{"compound": "Ca₃BaTe₄", "space_group": "No. 123", "method": "GGA-PBEsol", "mean atomic volume [Å³/atom]": 34.2}
{"compound": "FePd2Pt", "space_group": "P4/mmm", "method": "r²SCAN", "mean atomic volume [Å³/atom]": 14.5}
{"compound": "AlInSb₂", "space_group": "No. 156", "system": "(0001) plane strained biaxially by -1.5%", "method": "r²SCAN", "mean atomic volume [Å³/atom]": 31.5}
{"compound": "calcium trisulfide (CaS₃)", "space_group": "No. 41", "method": "PBEsol+D3", "mean atomic volume [Å³/atom]": 21.0}
{"compound": "Be₄HgS₅", "space_group": "No. 119", "system": "-3% [110] uniaxial strain", "method": "r²SCAN", "mean atomic volume [Å³/atom]": 16.2}
{"compound": "Pd₂NiTi₃Ge₃", "space_group": "No. 38", "system": "+3% [100] uniaxial strain", "method": "HSE", "mean atomic volume [Å³/atom]": 15.0}
{"compound": "SnPb", "space_group": "No. 187", "method": "PET-OMat-S (machine-learned potential)", "mean atomic volume [Å³/atom]": 40.1}
{"compound": "Al₆Ti₂Y", "space_group": "No. 191", "method": "r²SCAN+SOC", "mean atomic volume [Å³/atom]": 17.5}
{"compound": "Pt₈Co", "space_group": "No. 139", "method": "GGA-PBEsol", "mean atomic volume [Å³/atom]": 14.6}
{"compound": "Y₂H₂SOSe₂", "space_group": "No. 6", "method": "MACE-MPA-0 (machine-learned potential)", "mean atomic volume [Å³/atom]": 19.3}
{"compound": "Cu9SnRh2", "space_group": "Immm", "method": "r²SCAN", "mean atomic volume [Å³/atom]": 12.7}
{"compound": "CdInAs₂", "space_group": "No. 10", "method": "r²SCAN+SOC", "mean atomic volume [Å³/atom]": 24.2}